Calculated properties

With HSE06+D3(BJ), we obtain for tin incorporated on the arsenic sublattice in Bi4As2Se3 (No. 164) (1/8 substitution) (remark: doubtful: it includes the strain energy of another functional's geometry) a substitution energy of 1.27 eV.
Calculations on arsenic incorporated on the selenium sublattice (site 2 of 9) in a sheet of HfSn4SSe9 (1/18 substitution) with DFT (PBEsol) yield a substitution energy of 1.96 eV.
Calculations on magnesium incorporated on the indium sublattice (site 1 of 2) in ordered In0.75Al0.25As (No. 38) (1/12 substitution) with PET-MAD-S 1.6 (machine-learned potential) yield a substitution energy of -0.15 eV.
Calculations on Sn substituting for Mg (site 1 of 2) in Mg2ZrFeRh4 (P4/mmm) (1 in 8) with r2SCAN meta-GGA yield a substitution energy of -0.08 eV.